First-principles data

Within HSE06 on r2SCAN+rVV10 geometries, t-Hf0.5Zr0.5O2:Sr (P42/nmc) with 6.25% Sr on the cation sublattice and 3.12% charge-compensating V_O on the O sublattice (+2% biaxial strain relative to the polar phase's (001) plane, lowest-energy orientation for this phase, one Hf15Zr15Sr2O62 SQS cell) (remark: not checked against measurements; the tetragonal cell is distorted, and is tetragonal only on average) is found to have a highest occupied level relative to that of the polar Pca2_1 film, aligned at the anions of -0.08 eV and an anion-aligned conduction band edge, with the polar Pca21 film's conduction band edge as zero of 0.50 eV. The 84 O atoms in non-crystalline Ga-Zn oxide of metal composition Ga:Zn = 1:2 (pristine structure from quench run 4) was studied in HSE06 on r2SCAN geometries (remark: such values missed their lab check; a learned potential made the glass), where its site-averaged absolute value of C_Q for ¹⁷O (all O sites) equals 3.74 MHz, its ¹⁷O QCC C_Q (mean magnitude over the 39 oxygen atoms coordinated to 3 metal centers) equals 4.93 MHz and its ¹⁷O QCC C_Q (mean magnitude over the 45 oxygen atoms coordinated to 4 metal centers) equals 2.71 MHz. Within TASK on r2SCAN+rVV10 geometries, a polar Pca2_1 ZrO2(001) slab between the (110) faces of two tungsten electrodes shorted together (10-cation-layer film, bcc-W strained to the film lattice, abrupt monodomain model, polarization referenced to the cubic fluorite phase) (remark: the same calculation in r2SCAN+rVV10 missed its lab check; includes any change in the interface's bonding) is found to have an electron barrier change ΔΦn upon polarization switching (away from the electrode minus toward it) of -0.32 eV. Within DD-r2SCAN, Sb on Zn's site in ZnTe in F-43m (net spin 0 μB at charge +1 and 1 μB at charge 0) (remark: one vibration describes it poorly; from an extrapolated curve; such barriers missed their lab check, and real ones can be far lower) is found to have a classical electron capture barrier at charge +1 from the configuration coordinate diagram of 0.06 eV. a 4-atom Bi cluster on bare GaN(10-10) (lowest heaped or upright form) was studied in r2SCAN+rVV10, where its shortest Bi-Bi internuclear distance in the cluster equals 2.94 Å, its nearest-neighbour distance to surface N equals 2.23 Å, its qB(cluster) equals 0.77 e, its sum of the Hirshfeld spin moments of the cluster atoms equals 0.0 μB and its cluster adhesion energy referenced to the unrelaxed gas-phase cluster in its supported shape (positive means bound) equals 5.29 eV. the gas-phase reaction of TiF4 with CH3C(O)OH to form Ti(CH3C(O)O)F3 by proton transfer and HF elimination was studied in PBE0-D3(BJ)//ωB97X-D3(BJ) (remark: the same calculation in ωB97M-V missed its lab check on transition metals' reaction enthalpies), where its reaction enthalpy ΔHr (298 K) equals 25.4 kJ/mol. An In atom (bonded to 6 O; 3.84 Å from the defect) at interstitial H (charge -1; as a hydroxyl; nearest metals Zn at 2.4 Å, Zn at 2.4 Å, Zn at 2.4 Å, Ga at 2.6 Å and In at 2.7 Å) in a-InGaZnO (In:Ga:Zn = 1:3:2) was studied in LAK on r2SCAN geometries (remark: such values missed their lab check, which had only other elements; a learned potential made the glass; metals trap two of the electrons, and in HSE06 such forms are almost never as stable as charge +1; includes a lasting rearrangement of the glass; the sign means little, as η is near 1), where its indium-115 quadrupolar coupling C_Q equals 188 MHz. the gas-phase protolysis TiHCpCl2 + H2 → TiH2CpCl + HCl was studied in PW6B95-D3(BJ)//ωB97X-D3(BJ) (remark: the same calculation in ωB97M-V missed its lab check on activation energies; the saddle lies below the separated products), where its 298 K activation enthalpy for the singlet channel measured from the separated-reactant asymptote equals 169.5 kJ/mol. Pt at the Zr position in monoclinic ZrO2 in P2_1/c (charge +1, spin 1/2, about C1 symmetry, nucleus: Zr with 7 O at 2.04 to 2.34 Å, 2.34 Å from the atom with the most spin) was studied in DD-PBE0 on HSE06 geometries (remark: hardly checked against measurements for such a metal; the isotropic part is numerically unsure by about 3 MHz; the isotropic part lacks core polarization), where its isotropic component of the ⁹¹Zr hyperfine tensor equals 5.11 MHz. antimony in place of an zirconium atom in amorphous Ni50Zr50 (average over sites) was studied in PBEsol on r2SCAN geometries (remark: not checked against measurements; a learned potential made the glass; only 2 sites gave a value), where its formation energy of the substitutional atom, bulk Sb and Zr references equals -0.69 eV. subsurface interstitial F beneath the ferromagnetic Co(0001) surface (most stable subsurface site within 2.15 Å of the surface, 2.1 F per nm²) was studied in RPBE on rescaled rev-vdW-DF2 geometries (remark: the same calculation in rev-vdW-DF2 missed its lab check on pure metals), where its fluorine incorporation energy for μ_F = E(HF) − ½ E(H2) (gas-phase references, negative if exothermic) equals 3.94 eV and its ΔE vs. F(ads) equals 4.28 eV. Within r2SCAN+rVV10, WF6 on fluorinated hexagonal-phase La2O3(0001) with F at a surface density of 15.0 nm⁻² (0.83 intact molecules per nm²) (remark: one of several forms of this termination; the surface is metastable, as it has a lower form) is found to have a closest bonding distance of adsorbate F to surface La of 2.68 Å, a closest bonding distance of adsorbate W to surface F of 2.08 Å and a largest change in W-F bond length on adsorption of 0.074 Å. Within r2SCAN meta-GGA, an In atom (bonded to 4 O at 2.06 to 2.09 Å) in amorphous In-Zn oxide (In:Zn = 1:1) (defect-free, quenched sample 5) (remark: such values missed their lab check, which had only other elements; a learned potential made the glass) is found to have an indium-115 quadrupolar coupling C_Q of -207 MHz and a quadrupolar asymmetry of 0.58. A complex of a substitutional C dopant and a monovacancy in α-Ge (at the measured lattice, charge -2, spin 1, about Cs symmetry, nucleus: Ge with 4 Ge at 2.46 to 2.52 Å, 4.87 Å from the atom with the most spin, mean of 2 alike) was studied in PBEsol on HSE06 geometries, where its spin density integrated over the atom's Voronoi cell equals 0.060 electrons. Within HISS, Re at the Ga position in beta-Ga2O3 (Ga sublattice position coordinated by 4 O atoms, mean separation 1.84 Å, total spin magnetization 0 μB (charge state +4), 1 μB (charge state +3), metastable state of the +3 defect) (remark: such values missed their lab check) is found to have a vertical emission energy for radiative capture of an electron by the defect in charge state +4 of 2.23 eV. the Σ5 (310)[001] symmetric tilt coincidence-site-lattice boundary in CsCl-type RhAl with Co occupying the Al site (solute on the Al site 1.9 Å away from the interface plane, boundary area of 0.84 nm² per solute atom) was studied in r2SCAN meta-GGA (remark: not checked against measurements), where its solute binding energy relative to a substitutional site in bulk RhAl, negative if bound equals 0.24 eV. Within HISS + transition-state theory with a kT/h prefactor, a Si DB backed by three Si atoms near the Si(001)/HfO2 interface (0.7 Å into the Si from interface 2, the lower (001) face of Si against HfO2, total charge -1, reaction: Si-H + H in a bond of the channel → bare Si + H2) (remark: one path at one site in one model; the atom ends bonded to another, not bare; only one step of a longer route, starting from an intermediate; the products have a lower arrangement; the same calculation in HSE06 missed its lab check) is found to have a log10 of the ZPE-corrected reverse rate constant in s⁻¹ at 125 °C of 2.2 and a log10 of the ZPE-corrected reverse rate constant in s⁻¹ at 400 °C of 6.8. Within DFT (PBEsol), the band of the bend of CH bonded to two C and Ru (the 2nd highest in wavenumber of 6 such; one mode per cell) at the reacting site after the step RuCp2 → Ru(C5H5)* + C5H5* on pristine Mo(110) slab (1.1 nm² per periodic cell) (remark: such values missed their lab check in r2SCAN+rVV10; the product may have lower forms) is found to have a ν̃_harm of 1225 1/cm. the reaction Al(N(CH3)3)* → Al* + N(CH3)3* on Rh(111) precovered with 9.9 AlCl per nm² (slab cell with a surface area of 1.01 nm²) was studied in harmonic transition-state theory on r2SCAN+rVV10//rev-vdW-DF2 (remark: the same calculation in rev-vdW-DF2 missed its lab check on clean surfaces' barriers; the surface itself rearranges; the layer rearranges into a higher form than its reference, and a lower one may exist; an adsorbed state may be short-lived; the saddle has no imaginary mode on a rigid slab; the slab's lower magnetic state isn't used), where its log₁₀ of the forward rate constant kf (s⁻¹) at 200 °C equals 7.5, its log₁₀ of the forward rate constant kf (s⁻¹) at 300 °C equals 8.6 and its log₁₀ of the forward rate constant kf (s⁻¹) at 400 °C equals 9.3. Within r2SCAN meta-GGA, H at interstitial positions of the Σ5 (310)[001] symmetric tilt grain boundary in fcc Cu (0 K tensile test normal to the grain boundary with no lateral cell relaxation, one H atom for every 0.20 nm² of boundary, 40-site bicrystal model measuring 3.6 Å in its narrowest direction with a boundary every 12 Å, original gauge length for strain taken as the clean bicrystal's length) (remark: not fully relaxed) is found to have a largest void radius at 21% strain (measured to the nearest nucleus) of 2.7 Å and a largest lateral relative displacement of neighbouring atom pairs at 21% strain of 1.6 Å. A C atom (bonded to H, 2 C and Hf; one of 5 alike) of intact adsorbed HfCp(NMe2)3 on bare NiSi(010), in the setting Pnma, whose b is the shortest axis (coverage 0.44 per nm²) was studied in r2SCAN on r2SCAN+rVV10 geometries (remark: the thin slab distorts; the surface is metastable, as it has a lower form), where its initial-state Bader charge of C (no core hole) equals -0.17 e and its difference between the highest and lowest initial-state C 1s shifts of like atoms equals 0.13 eV. Within HSE06 ΔSCF, a Si atom (bonded to 3 N at 1.70 to 1.74 Å and 1 Br at 2.20 Å; bonded to the added Br; 2.0 Å into the amorphous Si3N4 from the interface) at a Si dangling bond (backed by three N) with added Br (charge 0; 2.6 Å into the amorphous Si3N4 from the interface) in a stack of SiO2/Si3N4 interface (remark: atoms' shifts narrowly missed their lab check; one small model of the interface; the frozen core made Si's shifts 12% too large in test molecules) is found to have a change in the same atom's Si 2p binding energy on introducing the defect of 0.63 eV. Within optB86b-vdW, monolayer SnS2 on a polar monolayer of α-In2Se3-type Al2Se3 (1×1 on 1×1 cells, the polar layer strained to fit, as the polar layer's dipole switches from away from SnS2 to toward it) (remark: not checked against measurements; rough, as the gap is nearly or fully closed) is found to have a change in electrostatic potential difference (top vacuum minus bottom vacuum) of 2.860 V, a shift of the SnS2 valence band maximum relative to that of the polar layer of -1.067 eV, a Δ[E_CBM(SnS2) − E_CBM(polar layer)] of -1.133 eV and a change in the atom-averaged electrostatic potential difference V(SnS2) − V(polar layer) of 1.096 V. Sn at the Sb position in antimonselite (Sb2Se3) (4c site, 5-fold coordinated by selenium, average site–Se distance 2.84 Å) was studied in r2SCAN+rVV10 (remark: this charge state isn't settled), where its nearest-neighbour Sn–Se distance, charge state +1 equals 2.54 Å and its magnitude of the Sn displacement from its lattice site for defect charge +1 equals 0.53 Å.